First-principles data

When substitutional Sc on the Hf site complexed with substitutional Si on the Hf site in ferroelectric orthorhombic HfO2 (charge 0, spin 1/2, about C1 symmetry, nucleus: Hf with 7 O at 2.03 to 2.29 Å, 4.77 Å from the atom with the most spin) is calculated with HSE06 (remark: a lower, rearranged state exists; the electron may be partly the host's own), the Voronoi spin population of the atom is 0.000 electrons.
When substitutional Ni on the Si site in zinc blende SiC (3C polytype, charge +1, spin 1/2, about C3v symmetry, nucleus: Si with 4 C at 1.88 to 1.89 Å, 3.07 Å from the atom with the most spin, mean of 3 alike) is calculated with PBEsol on HSE06 geometries, the Voronoi spin population of the atom is 0.009 electrons.
When a substitutional Ga dopant complexed with a substitutional Te dopant in diamond cubic Si in Fd-3m (charge 0, spin 1/2, about C3v symmetry, nucleus: Si with 4 Si at 2.35 to 2.36 Å, 5.77 Å from the atom with the most spin, mean of 6 alike) is calculated with PBEsol on HSE06 geometries (remark: the cell is far too small for this state; sensitive to the k-mesh), the Voronoi spin population of the atom is 0.006 electrons.